compound & system & functional & remark & result \\
\hline
hydroxylated α-Al2O3(0001), with 15.3 bridging OH per nm² & band of the O-H stretch of OH bonded to two Al (the higher in wavenumber of 2 such; 2 modes per cell) at the reacting site before the step O-H* + HfBr4 → O-HfBr3* + HBr, 1.4 nm² cell & GGA-PBEsol & not checked against measurements & IIR per cell (E ⊥ surface) 23 km/mol \\
cleavage of the Si–O bond by H3PO4 in water for the SiF3-OSiH3 cluster model of SiO2 & 1 further explicit water, etchant at 1 mol/L, a second alternative to the lowest path found, associative path & r2SCAN-D4/SMD//B3LYP-D4 & this method missed its lab check & ΔG‡ at 25 °C (maximum rise in G from the reactants or any prior minimum) 55.0 kJ/mol \\